First-principles data

RPA, on RPBE's structures run on ZrTiZnN (zirconium titanium zinc nitride) (P6_3mc, hexagonal), (0001) face, sites: 1 finished: adsorption energy of OH in the RPA = -2.55 eV
r2SCAN run on Y-Fe-In compound Y6Fe2In (Immm, orthorhombic) (remark: the magnetic order is undecided) finished: net moment = 0.2 μB/atom